Relaxed structures from a DFT study of these cases:
- tetrakis(dimethylamido)hafnium adsorbed on a full inhibitor layer of p-toluidine (bound by toluidine + OH* → C7H8N* + H2O; 4.2 per nm²) on amorphous HfO2 with 6.7 OH per nm²
- the reaction Hf(NMe2)4 → HfC8H24N4(H)* (in which the surface's O-H bond parts, with what it took from the surface in brackets; Hf(NMe2)4 = tetrakis(dimethylamido)hafnium) at a full inhibitor layer of p-toluidine (bound by toluidine + OH* → C7H8N* + H2O; 4.2 per nm²) on amorphous HfO2 with 6.7 OH per nm²
- the reaction [C7H7N]H* + Hf(NMe2)4 → [C7H7N]Hf(NMe2)3* + HNMe2 (Hf(NMe2)4 = tetrakis(dimethylamido)hafnium) at a full inhibitor layer of p-toluidine (bound by toluidine + OH* → C7H8N* + H2O; 4.2 per nm²) on amorphous HfO2 with 6.7 OH per nm²
- the reaction O-H* + Hf(NMe2)4 → O-Hf(NMe2)3* + HNMe2 (Hf(NMe2)4 = tetrakis(dimethylamido)hafnium) at a full inhibitor layer of p-toluidine (bound by toluidine + OH* → C7H8N* + H2O; 4.2 per nm²) on amorphous HfO2 with 6.7 OH per nm²
- tetrakis(dimethylamido)hafnium adsorbed on a full inhibitor layer of p-toluidine (bound by toluidine + OH* → C7H8N* + H2O; 4.2 per nm²), less one molecule per cell, on amorphous HfO2 with 6.7 OH per nm²
- the reaction Hf(NMe2)4 → HfC8H24N4(H)* (in which the surface's O-H bond parts, with what it took from the surface in brackets; Hf(NMe2)4 = tetrakis(dimethylamido)hafnium) at a full inhibitor layer of p-toluidine (bound by toluidine + OH* → C7H8N* + H2O; 4.2 per nm²), less one molecule per cell, on amorphous HfO2 with 6.7 OH per nm²
- the reaction [C7H7N]H* + Hf(NMe2)4 → [C7H7N]Hf(NMe2)3* + HNMe2 (Hf(NMe2)4 = tetrakis(dimethylamido)hafnium) at a full inhibitor layer of p-toluidine (bound by toluidine + OH* → C7H8N* + H2O; 4.2 per nm²), less one molecule per cell, on amorphous HfO2 with 6.7 OH per nm²
- the reaction O-H* + Hf(NMe2)4 → O-Hf(NMe2)3* + HNMe2 (Hf(NMe2)4 = tetrakis(dimethylamido)hafnium) at a full inhibitor layer of p-toluidine (bound by toluidine + OH* → C7H8N* + H2O; 4.2 per nm²), less one molecule per cell, on amorphous HfO2 with 6.7 OH per nm²

They can include metastable forms and reference structures, such as a clean host or a free molecule. Learned potentials proposed many of the starting structures, and made any amorphous part.

A slab (C43H73Hf29N9O58), relaxed in r2SCAN+rVV10 with the first 49 atoms held:
212
Lattice="11.0452 0 0 -0.3012 10.8186 0 0 0 35" pbc="T T F"
H 3.936 6.808 6
O 4.147 7.473 6.655
H 0.503 1.544 7.021
H 2.618 3.776 7.005
O 1.034 0.885 7.479
O 1.971 3.436 7.627
H 6.892 8.544 7.691
O 1.544 9.102 7.87
O 9.528 8.735 8.066
Hf 3.057 7.979 8.209
H 4.377 10.627 8.22
O 2.018 6.307 8.3
O 4.565 9.685 8.312
O 6.901 8.257 8.61
Hf -0.088 9.996 8.559
O 10.165 4.413 8.75
Hf 2.333 1.742 8.914
O 4.261 1.958 8.916
Hf 1.026 4.792 8.981
H 6.879 6.044 8.958
O 9.872 0.572 9.287
O 6.962 5.309 9.578
O 7.571 2.533 9.751
Hf 8.725 8.243 9.782
O 1.72 0.124 9.932
Hf 5.617 9.168 10.042
O 1.548 3.061 10.13
Hf 8.717 4.309 10.109
O 3.958 7.954 10.117
Hf 5.618 2.347 10.356
O 9.403 6.454 10.389
O 10.53 9.066 10.431
O 5.564 0.263 10.567
Hf 8.797 1.012 10.78
O 7.66 9.826 10.836
O 0.983 5.385 10.872
O 5.046 4.194 10.951
O 6.887 7.56 10.973
O 9.74 2.813 11.216
Hf 6.206 5.764 11.69
O 1.466 8.172 11.661
Hf 0.733 10.249 11.7
Hf -0.152 6.857 11.828
Hf 0.517 3.438 11.92
O 7.726 4.499 11.956
O 4.279 2.079 12.061
O 6.846 1.814 12.203
Hf 3.387 7.977 12.179
O 5.192 9.052 12.168
O 9.963 0.174 12.254
O 0.992 1.485 12.344
O 4.165 6.107 12.335
O 2.803 10.167 12.544
Hf 5.156 0.298 12.635
O 10.29 5.031 12.58
Hf 4.013 3.998 12.744
O 9.396 8.093 12.785
Hf 7.372 8.675 12.757
O 2.085 3.896 13.189
O 6.723 6.865 13.464
O 6.678 10.444 13.513
Hf 7.445 3.124 13.633
O 5.731 4.223 13.647
O 0.448 9.911 13.713
O 0.394 6.874 13.891
Hf 10.78 1.072 13.983
O -0.072 3.153 14.24
O 3.044 8.105 14.246
O 8.848 1.742 14.263
O 4.402 0.232 14.51
Hf 10.232 5.14 14.56
Hf 10.176 8.592 14.737
Hf 2.249 10.088 14.734
O 8.276 4.694 14.82
O 7.921 8.722 14.858
H 5.694 4.989 14.959
O 1.557 1.219 15.093
O 3.197 5.193 15.126
Hf 7.915 0.129 15.151
O 6.571 1.858 15.178
Hf 1.851 3.318 15.213
O 9.626 10.52 15.348
O 3.856 2.834 15.408
Hf 7.484 6.66 15.394
Hf 1.941 6.805 15.363
O 9.5 6.819 15.596
O 0.753 5.083 15.786
O 0.972 8.627 15.824
O 5.815 5.411 15.875
Hf 4.925 1.28 16.155
O 3.157 10.521 16.641
H 5.983 9.486 16.668
N 6.249 10.469 16.764
Hf 4.178 4.606 16.877
H 9.138 8.968 17.059
N 2.962 6.7 17.346
N 7.001 7.345 17.328
H 3.812 7.268 17.357
H 1.518 1.083 17.511
N 2.137 3.676 17.451
H 2.678 10.442 17.472
O 4.94 2.777 17.643
H 1.552 4.484 17.654
H 7.356 4.462 17.71
H 0.336 6.346 17.751
H 6.258 6.791 17.755
C 6.386 0.037 18.109
H 7.966 1.508 18.095
C 8.752 8.893 18.062
C 7.659 8.057 18.322
C 1.78 1.476 18.488
H 5.364 2.757 18.511
C 2.255 6.952 18.545
H 4.475 9.49 18.474
C 2.087 2.833 18.597
C 0.88 6.682 18.628
C 7.174 1.043 18.676
N 5.027 5.284 18.723
C 7.346 4.541 18.792
H 10.116 10.373 18.762
C 5.08 10.279 18.902
H 9.418 4.049 18.973
C 9.315 9.696 19.041
H 4.361 5.731 19.346
C 6.152 4.913 19.443
C 8.51 4.314 19.509
H 1.232 10.415 19.503
C 1.766 0.654 19.612
C 2.881 7.463 19.692
H 3.933 7.734 19.658
C 7.227 8.007 19.66
H 10.157 6.678 19.824
C 0.181 6.869 19.809
C 2.3 3.355 19.88
H 6.392 7.368 19.919
C 6.955 1.448 19.983
H 2.493 4.418 19.996
C 4.876 10.687 20.208
H 7.579 2.224 20.405
C 8.85 9.674 20.354
C 7.818 8.781 20.641
C 5.967 0.866 20.776
C 6.19 4.98 20.848
H 4.092 10.214 20.79
C 2 1.167 20.886
C 8.547 4.393 20.905
C 2.171 7.628 20.876
H 10.407 0.478 20.992
C 2.241 2.537 20.997
C 0.816 7.319 20.968
H 10.681 4.505 21.206
H 5.287 5.269 21.383
C 9.365 10.612 21.404
C 7.357 4.729 21.555
H 9.974 2.967 21.662
C 9.798 4.049 21.66
H 7.434 8.724 21.655
H 8.849 0.394 21.816
H 2.692 8.004 21.752
H 1.296 10.112 21.848
H 2.381 2.974 21.981
C 1.963 0.288 22.101
H 10.053 7.64 22.074
C 5.817 1.283 22.205
H 9.825 10.079 22.242
C 0.064 7.435 22.26
H 6.239 2.275 22.36
H 2.956 0.174 22.548
H 4.772 1.299 22.515
H 7.335 4.801 22.64
H 9.737 4.373 22.7
H 2.664 5.449 22.653
H 4.428 3.694 22.837
H 0.119 6.501 22.828
H 4.36 8.95 22.755
H 6.343 0.591 22.871
H 1.313 0.705 22.875
H 5.514 7.616 22.888
H 0.469 8.224 22.898
H 6.027 9.27 23.252
C 5.194 8.559 23.357
C 2.699 5.52 23.752
H 8.766 6.262 23.767
C 4.381 3.832 23.926
H 2.426 6.544 24.023
H 1.916 4.85 24.144
H 7.862 7.737 24.125
H 3.667 3.089 24.317
H 5.37 3.583 24.324
N 4.003 5.18 24.279
C 8.245 6.812 24.564
N 4.818 8.359 24.741
H 3.419 9.938 24.838
H 8.097 4.127 24.99
N 7.172 6.035 25.142
Hf 5.185 6.46 25.341
H 9.001 7.085 25.316
H 5.061 10.375 25.327
C 4.317 9.564 25.354
C 7.655 4.806 25.737
H 6.84 4.264 26.231
H 4.056 9.379 26.397
H 8.425 4.997 26.5
H 2.767 5.42 27.03
N 4.656 6.29 27.296
C 3.432 5.737 27.836
H 6.493 7.102 27.92
C 5.567 6.704 28.345
H 3.629 4.861 28.473
H 2.894 6.471 28.453
H 5.838 5.866 29.005
H 5.127 7.488 28.98

A slab (C43H73Hf29N9O58), relaxed in r2SCAN+rVV10 with the first 49 atoms held:
212
Lattice="11.0452 0 0 -0.3012 10.8186 0 0 0 35" pbc="T T F"
H 3.936 6.808 6
O 4.147 7.473 6.655
H 0.503 1.544 7.021
H 2.618 3.776 7.005
O 1.034 0.885 7.479
O 1.971 3.436 7.627
H 6.892 8.544 7.691
O 1.544 9.102 7.87
O 9.528 8.735 8.066
Hf 3.057 7.979 8.209
H 4.377 10.627 8.22
O 2.018 6.307 8.3
O 4.565 9.685 8.312
O 6.901 8.257 8.61
Hf -0.088 9.996 8.559
O 10.165 4.413 8.75
Hf 2.333 1.742 8.914
O 4.261 1.958 8.916
Hf 1.026 4.792 8.981
H 6.879 6.044 8.958
O 9.872 0.572 9.287
O 6.962 5.309 9.578
O 7.571 2.533 9.751
Hf 8.725 8.243 9.782
O 1.72 0.124 9.932
Hf 5.617 9.168 10.042
O 1.548 3.061 10.13
Hf 8.717 4.309 10.109
O 3.958 7.954 10.117
Hf 5.618 2.347 10.356
O 9.403 6.454 10.389
O 10.53 9.066 10.431
O 5.564 0.263 10.567
Hf 8.797 1.012 10.78
O 7.66 9.826 10.836
O 0.983 5.385 10.872
O 5.046 4.194 10.951
O 6.887 7.56 10.973
O 9.74 2.813 11.216
Hf 6.206 5.764 11.69
O 1.466 8.172 11.661
Hf 0.733 10.249 11.7
Hf -0.152 6.857 11.828
Hf 0.517 3.438 11.92
O 7.726 4.499 11.956
O 4.279 2.079 12.061
O 6.846 1.814 12.203
Hf 3.387 7.977 12.179
O 5.192 9.052 12.168
O 9.962 0.174 12.255
O 0.99 1.483 12.343
O 4.164 6.107 12.334
O 2.802 10.167 12.544
Hf 5.155 0.298 12.636
O 10.289 5.031 12.579
Hf 4.013 3.999 12.746
O 9.397 8.094 12.785
Hf 7.371 8.675 12.758
O 2.085 3.89 13.186
O 6.725 6.866 13.464
O 6.678 10.444 13.515
Hf 7.445 3.123 13.634
O 5.733 4.224 13.644
O 0.448 9.911 13.713
O 0.394 6.873 13.888
Hf 10.779 1.071 13.983
O -0.072 3.152 14.238
O 3.048 8.105 14.244
O 8.847 1.739 14.262
O 4.403 0.227 14.512
Hf 10.233 5.14 14.558
Hf 10.176 8.591 14.736
Hf 2.247 10.087 14.736
O 8.276 4.694 14.819
O 7.922 8.721 14.861
H 5.696 4.994 14.953
O 1.556 1.218 15.091
O 3.2 5.187 15.113
Hf 7.915 0.129 15.154
O 6.57 1.856 15.178
Hf 1.853 3.315 15.211
O 3.858 2.831 15.406
Hf 7.486 6.663 15.396
Hf 1.945 6.801 15.354
O 9.626 10.518 15.351
O 9.503 6.818 15.595
O 0.756 5.081 15.779
O 0.975 8.623 15.82
O 5.815 5.416 15.868
Hf 4.925 1.277 16.158
O 3.149 10.527 16.644
H 6 9.481 16.671
N 6.253 10.467 16.771
Hf 4.182 4.605 16.871
H 9.16 8.949 17.093
N 2.971 6.694 17.33
H 3.818 7.266 17.343
N 7.003 7.341 17.332
N 2.14 3.682 17.447
H 2.674 10.443 17.477
H 1.512 1.09 17.554
O 4.937 2.776 17.641
H 1.555 4.491 17.642
H 7.368 4.474 17.689
H 0.345 6.31 17.723
H 6.258 6.785 17.753
C 6.368 0.03 18.115
H 7.944 1.505 18.138
C 8.753 8.881 18.089
C 7.651 8.052 18.334
C 1.781 1.5 18.523
H 5.366 2.757 18.507
C 2.253 6.95 18.521
H 4.48 9.453 18.454
C 2.095 2.857 18.606
C 0.882 6.663 18.599
C 7.138 1.04 18.699
N 5.039 5.282 18.715
C 7.357 4.529 18.773
H 10.121 10.347 18.814
H 9.433 4.045 18.942
C 5.06 10.254 18.893
C 9.306 9.681 19.078
H 4.381 5.734 19.342
C 6.163 4.889 19.43
C 8.522 4.291 19.485
H 3.915 7.764 19.632
H 1.23 10.461 19.576
C 1.768 0.701 19.663
C 2.865 7.485 19.662
C 7.195 8.01 19.665
H 10.154 6.637 19.79
C 0.174 6.849 19.775
C 2.323 3.401 19.877
H 6.35 7.377 19.909
C 6.884 1.447 20
H 2.52 4.465 19.973
C 4.826 10.657 20.195
H 7.495 2.227 20.435
C 8.817 9.668 20.383
C 7.767 8.79 20.654
C 5.882 0.86 20.771
C 6.196 4.912 20.836
C 2.146 7.663 20.839
H 4.051 10.161 20.771
C 2.017 1.234 20.926
C 8.559 4.344 20.882
C 0.798 7.325 20.929
H 10.37 0.472 21.028
C 2.271 2.605 21.01
H 10.7 4.396 21.132
H 5.292 5.168 21.382
C 9.334 10.598 21.438
C 7.364 4.647 21.537
C 9.811 4.013 21.639
H 9.946 2.929 21.734
H 2.651 8.07 21.707
H 7.353 8.749 21.658
H 8.818 0.371 21.866
H 1.348 10.187 21.916
H 2.43 3.06 21.984
H 10.024 7.575 22.032
C 1.985 0.377 22.156
C 5.643 1.319 22.176
H 4.754 1.956 22.231
C 0.044 7.43 22.219
H 5.036 7.761 22.155
H 9.805 10.059 22.266
H 6.484 1.908 22.541
H 2.974 0.303 22.619
H 9.783 4.428 22.649
H 7.333 4.664 22.623
H 3.57 5.767 22.57
H 0.154 6.512 22.805
H 0.406 8.252 22.841
H 5.488 0.475 22.853
H 1.309 0.788 22.911
C 4.96 7.956 23.237
H 4.105 8.639 23.386
H 5.863 8.492 23.541
C 3.606 6.019 23.641
H 8.021 6.68 23.607
H 2.699 6.607 23.857
H 8.53 8.333 23.946
N 4.808 6.738 24
H 3.53 5.08 24.201
H 7.947 2.913 24.28
C 8.458 7.325 24.383
H 5.424 2.52 24.648
H 9.483 6.971 24.563
H 8.672 4.31 25.091
C 7.902 3.54 25.185
N 6.602 4.142 25.369
C 5.564 3.144 25.543
Hf 6.044 6.106 25.501
N 7.659 7.315 25.592
H 4.602 3.619 25.768
H 8.175 2.896 26.035
H 8.231 9.236 26.257
H 5.79 2.47 26.384
H 3.618 7.725 26.511
C 8.189 8.194 26.607
H 9.212 7.91 26.895
N 4.974 6.291 27.22
C 3.827 7.152 27.418
H 7.564 8.162 27.5
H 2.923 6.575 27.669
H 6.103 4.828 28.221
H 3.993 7.865 28.239
C 5.254 5.494 28.398
H 4.393 4.871 28.683
H 5.498 6.125 29.266

A slab (C43H73Hf29N9O58), relaxed in r2SCAN+rVV10 with the first 49 atoms held:
212
Lattice="11.0452 0 0 -0.3012 10.8186 0 0 0 35" pbc="T T F"
H 3.936 6.808 6
O 4.147 7.473 6.655
H 0.503 1.544 7.021
H 2.618 3.776 7.005
O 1.034 0.885 7.479
O 1.971 3.436 7.627
H 6.892 8.544 7.691
O 1.544 9.102 7.87
O 9.528 8.735 8.066
Hf 3.057 7.979 8.209
H 4.377 10.627 8.22
O 2.018 6.307 8.3
O 4.565 9.685 8.312
O 6.901 8.257 8.61
Hf -0.088 9.996 8.559
O 10.165 4.413 8.75
Hf 2.333 1.742 8.914
O 4.261 1.958 8.916
Hf 1.026 4.792 8.981
H 6.879 6.044 8.958
O 9.872 0.572 9.287
O 6.962 5.309 9.578
O 7.571 2.533 9.751
Hf 8.725 8.243 9.782
O 1.72 0.124 9.932
Hf 5.617 9.168 10.042
O 1.548 3.061 10.13
Hf 8.717 4.309 10.109
O 3.958 7.954 10.117
Hf 5.618 2.347 10.356
O 9.403 6.454 10.389
O 10.53 9.066 10.431
O 5.564 0.263 10.567
Hf 8.797 1.012 10.78
O 7.66 9.826 10.836
O 0.983 5.385 10.872
O 5.046 4.194 10.951
O 6.887 7.56 10.973
O 9.74 2.813 11.216
Hf 6.206 5.764 11.69
O 1.466 8.172 11.661
Hf 0.733 10.249 11.7
Hf -0.152 6.857 11.828
Hf 0.517 3.438 11.92
O 7.726 4.499 11.956
O 4.279 2.079 12.061
O 6.846 1.814 12.203
Hf 3.387 7.977 12.179
O 5.192 9.052 12.168
O 9.963 0.174 12.254
O 0.991 1.485 12.344
O 4.165 6.107 12.334
O 2.803 10.167 12.544
Hf 5.156 0.297 12.636
O 10.289 5.031 12.58
Hf 4.012 3.998 12.744
O 9.396 8.094 12.784
Hf 7.371 8.675 12.757
O 2.084 3.893 13.188
O 6.724 6.865 13.464
O 6.678 10.443 13.515
Hf 7.444 3.124 13.634
O 5.73 4.221 13.648
O 0.448 9.911 13.713
O 0.394 6.874 13.889
Hf 10.781 1.072 13.984
O -0.071 3.153 14.242
O 3.045 8.104 14.244
O 8.849 1.741 14.262
O 4.404 0.227 14.513
Hf 10.233 5.14 14.559
Hf 10.174 8.591 14.735
Hf 2.248 10.085 14.736
O 8.276 4.695 14.819
O 7.923 8.72 14.859
H 5.694 4.994 14.957
O 1.556 1.218 15.093
O 3.197 5.187 15.122
Hf 7.916 0.131 15.152
O 6.57 1.856 15.177
Hf 1.852 3.317 15.214
O 9.627 10.519 15.349
O 3.856 2.827 15.412
Hf 7.486 6.661 15.394
Hf 1.942 6.803 15.36
O 9.502 6.819 15.594
O 0.753 5.084 15.784
O 0.973 8.624 15.821
O 5.815 5.416 15.872
Hf 4.927 1.274 16.159
O 3.155 10.522 16.644
H 6.013 9.483 16.675
N 6.264 10.47 16.774
Hf 4.183 4.599 16.873
H 9.157 8.964 17.075
N 2.97 6.703 17.336
H 3.827 7.261 17.338
N 7.013 7.34 17.332
H 1.545 1.088 17.547
N 2.138 3.688 17.451
H 2.684 10.431 17.478
O 4.943 2.772 17.643
H 1.562 4.503 17.646
H 7.359 4.462 17.719
H 0.346 6.359 17.772
H 6.268 6.787 17.757
C 6.382 0.032 18.12
H 7.968 1.496 18.148
C 8.763 8.887 18.076
C 7.669 8.05 18.329
C 1.792 1.501 18.52
H 5.371 2.752 18.509
C 2.278 6.961 18.541
H 4.49 9.458 18.457
C 2.083 2.862 18.609
C 0.904 6.694 18.642
C 7.155 1.038 18.706
N 5.022 5.277 18.718
C 7.34 4.535 18.801
H 10.122 10.367 18.788
C 5.069 10.261 18.895
H 9.415 4.053 18.997
C 9.318 9.69 19.06
H 4.354 5.726 19.338
C 6.142 4.904 19.444
C 8.5 4.31 19.527
H 3.973 7.735 19.632
H 1.254 10.456 19.568
C 1.772 0.7 19.659
C 2.92 7.47 19.679
C 7.228 7.999 19.664
C 0.221 6.883 19.833
C 2.274 3.411 19.884
H 10.197 6.694 19.863
H 6.395 7.356 19.917
C 6.889 1.458 20.001
H 2.453 4.478 19.983
C 4.819 10.68 20.189
H 7.496 2.24 20.436
C 8.843 9.67 20.369
C 7.81 8.775 20.649
C 5.868 0.891 20.762
C 6.168 4.965 20.85
H 4.026 10.202 20.755
C 1.99 1.238 20.926
C 8.526 4.387 20.923
C 2.228 7.639 20.873
H 10.335 0.527 20.999
C 2.212 2.613 21.015
C 0.873 7.334 20.982
H 10.67 4.362 21.149
H 5.259 5.25 21.377
C 9.354 10.605 21.423
C 7.329 4.715 21.565
C 9.773 4.05 21.689
H 2.761 8.016 21.74
H 7.417 8.717 21.66
H 9.86 2.969 21.849
H 8.825 0.322 21.895
H 1.416 10.169 21.907
H 2.339 3.07 21.993
C 5.574 1.4 22.137
H 4.651 1.985 22.128
H 10.133 7.709 22.106
C 1.964 0.382 22.158
H 9.89 10.077 22.218
C 0.137 7.464 22.281
H 6.372 2.054 22.494
H 7.297 4.784 22.65
H 2.933 0.387 22.667
H 9.778 4.524 22.672
H 0.163 6.524 22.841
H 5.437 0.588 22.853
H 1.223 0.742 22.877
H 2.666 5.666 22.915
H 5.336 7.731 22.942
H 0.576 8.233 22.922
H 4.355 3.888 23.01
H 4.214 9.102 22.998
H 5.956 9.372 23.179
C 5.134 8.69 23.444
H 8.682 6.427 23.48
C 2.751 5.762 24.011
C 4.371 4.009 24.102
H 7.881 7.892 24.06
H 2.543 6.805 24.268
H 5.37 3.72 24.443
C 8.304 6.936 24.378
H 3.652 3.286 24.523
H 1.953 5.143 24.453
N 4.059 5.367 24.486
H 8.227 4.246 24.786
N 5.003 8.517 24.875
H 9.173 7.152 25.02
N 7.313 6.144 25.073
H 3.736 10.178 25.191
Hf 5.361 6.608 25.446
H 5.463 10.512 25.398
C 7.865 4.909 25.588
C 4.685 9.748 25.554
H 7.111 4.352 26.158
H 8.713 5.095 26.266
H 4.589 9.575 26.627
H 3.125 5.581 27.379
N 5.032 6.445 27.444
H 6.934 7.237 27.86
C 3.871 5.897 28.111
C 6.055 6.853 28.386
H 4.131 5.023 28.728
H 3.403 6.636 28.779
H 6.386 6.014 29.018
H 5.695 7.645 29.06

A slab (C43H73Hf29N9O58), relaxed in r2SCAN+rVV10 with the first 49 atoms held:
212
Lattice="11.0452 0 0 -0.3012 10.8186 0 0 0 35" pbc="T T F"
H 3.936 6.808 6
O 4.147 7.473 6.655
H 0.503 1.544 7.021
H 2.618 3.776 7.005
O 1.034 0.885 7.479
O 1.971 3.436 7.627
H 6.892 8.544 7.691
O 1.544 9.102 7.869
O 9.528 8.735 8.066
Hf 3.057 7.979 8.209
H 4.377 10.627 8.22
O 2.018 6.307 8.3
O 4.565 9.685 8.311
O 6.901 8.257 8.61
Hf -0.088 9.996 8.559
O 10.165 4.413 8.75
Hf 2.333 1.742 8.914
O 4.261 1.958 8.916
Hf 1.026 4.792 8.981
H 6.879 6.044 8.958
O 9.872 0.572 9.287
O 6.962 5.309 9.578
O 7.571 2.533 9.751
Hf 8.725 8.243 9.782
O 1.72 0.124 9.932
Hf 5.617 9.168 10.042
O 1.548 3.061 10.13
Hf 8.717 4.309 10.109
O 3.958 7.954 10.117
Hf 5.618 2.347 10.356
O 9.403 6.454 10.389
O 10.53 9.066 10.431
O 5.564 0.263 10.567
Hf 8.797 1.012 10.78
O 7.66 9.826 10.836
O 0.983 5.385 10.872
O 5.046 4.194 10.951
O 6.887 7.56 10.973
O 9.74 2.813 11.216
Hf 6.206 5.764 11.69
O 1.466 8.172 11.661
Hf 0.733 10.249 11.7
Hf -0.152 6.857 11.828
Hf 0.517 3.438 11.92
O 7.726 4.499 11.956
O 4.279 2.079 12.061
O 6.846 1.814 12.203
Hf 3.387 7.977 12.179
O 5.192 9.052 12.168
O 9.967 0.182 12.251
O 0.993 1.499 12.347
O 4.162 6.104 12.337
O 2.815 10.152 12.503
Hf 5.162 0.291 12.619
O 10.285 5.029 12.571
Hf 3.998 3.994 12.695
O 9.375 8.096 12.785
Hf 7.363 8.666 12.763
O 2.091 3.922 13.231
O 6.716 6.847 13.48
O 6.7 10.442 13.485
Hf 7.388 3.093 13.656
O 5.671 4.219 13.663
O 0.447 9.926 13.729
O 0.356 6.865 13.899
Hf 10.783 1.066 13.984
O -0.087 3.159 14.236
O 8.844 1.753 14.261
O 3.005 8.087 14.277
O 4.422 0.196 14.461
Hf 10.192 5.139 14.548
Hf 10.148 8.618 14.737
O 8.238 4.692 14.83
Hf 2.278 10.105 14.847
O 7.869 8.721 14.897
H 5.665 4.961 14.993
Hf 7.894 0.167 15.133
O 1.537 1.238 15.098
O 6.491 1.805 15.053
Hf 1.802 3.339 15.243
O 3.143 5.162 15.321
Hf 7.454 6.655 15.406
Hf 1.868 6.83 15.394
O 9.591 10.525 15.358
O 3.797 2.77 15.579
O 9.455 6.821 15.608
O 0.684 5.07 15.809
O 0.864 8.612 15.836
O 5.8 5.358 15.922
Hf 4.827 1.128 16.186
O 3.176 10.546 16.633
H 8.076 2.45 16.798
Hf 4.216 4.424 16.876
N 6.736 0.058 17.038
H 1.628 1.016 17.304
N 2.562 7.001 17.442
N 6.888 7.265 17.381
H 6.248 9.93 17.37
N 2.115 3.63 17.505
H 3.326 7.671 17.526
H 5.969 6.89 17.602
O 5.185 2.687 17.663
C 8.193 1.944 17.752
H 1.628 4.478 17.791
H 0.124 5.954 17.791
H 9.419 8.139 17.757
C 7.53 0.729 18.009
H 5.959 2.752 18.234
C 1.748 1.358 18.322
H 9.499 3.468 18.502
C 7.453 7.721 18.548
C 2.012 2.707 18.566
C 1.857 6.947 18.617
C 8.793 8.14 18.642
C 8.986 2.538 18.737
C 0.62 6.266 18.703
N 4.487 5.228 18.846
H 7.06 4.586 19.01
H 3.619 5.697 19.087
H 1.102 10.231 19.116
C 7.694 0.163 19.272
C 1.606 0.451 19.36
H 6.92 10.033 19.477
H 5.655 7.465 19.699
C 6.699 7.753 19.742
C 2.361 7.475 19.824
H 3.274 8.061 19.786
C 2.131 3.115 19.905
H 10.129 5.477 19.938
C 0.038 5.993 19.924
C 9.346 8.496 19.861
H 10.388 8.798 19.883
H 4.336 10.476 19.89
C 9.12 1.977 20.004
C 6.571 4.72 19.97
C 5.205 5.049 19.998
H 5.098 2.028 20.098
H 2.319 4.157 20.129
C 8.46 0.775 20.239
C 1.681 0.856 20.693
H 10.522 3.427 20.773
C 1.956 2.209 20.939
H 8.394 4.559 21.042
C 1.754 7.193 21.043
C 7.28 8.066 20.958
C 4.5 10.318 20.96
C 5.37 1.885 21.146
C 9.9 2.603 21.118
C 7.329 4.719 21.128
C 0.615 6.397 21.131
C 8.62 8.441 21.053
H 5.521 9.969 21.114
H 8.548 0.3 21.211
H 6.433 1.665 21.21
C 4.64 5.286 21.273
H 3.585 5.523 21.342
H 3.797 9.564 21.314
H 0.852 9.724 21.401
H 3.603 1.025 21.503
H 10.556 1.868 21.582
N 4.579 0.76 21.705
H 5.134 2.799 21.691
C 1.104 10.703 21.804
H 9.232 2.977 21.899
H 6.679 7.989 21.861
H 1.991 2.577 21.964
H 2.2 7.579 21.957
H 0.57 0.21 22.434
C 6.781 4.998 22.382
C 5.412 5.267 22.423
C 0.028 5.97 22.442
H 9.988 6.092 22.445
H 10.276 8.517 22.431
C 9.227 8.81 22.374
H 1.957 10.547 22.482
H 0.23 4.91 22.642
H 9.194 9.892 22.56
H 3.923 7.838 23.229
H 8.694 8.327 23.198
H 0.436 6.546 23.276
H 8.335 1.474 23.45
H 4.941 5.483 23.379
H 6.847 2.415 23.525
H 5.377 8.793 23.497
H 8.501 4.463 23.583
C 7.628 5.12 23.616
H 8.009 6.14 23.742
Hf 4.812 0.518 23.906
C 4.44 8.463 23.967
H 2.026 1.342 24.13
C 7.474 1.709 24.088
H 2.114 3.098 24.281
H 1.762 8.636 24.279
N 6.737 0.508 24.45
N 3.635 9.602 24.388
H 7.056 4.878 24.517
C 2.447 2.153 24.733
H 8.144 10.105 24.661
N 3.896 2.073 24.783
H 4.717 7.826 24.819
H 7.842 2.238 24.978
C 2.382 9.201 24.989
H 4.207 4.132 25.11
C 7.244 10.399 25.213
H 1.814 10.075 25.311
H 6.678 9.496 25.448
C 4.468 3.161 25.549
H 5.556 3.084 25.578
H 2.006 2.087 25.738
H 2.549 8.563 25.866
H 7.868 0.032 26.161
H 4.099 3.151 26.584
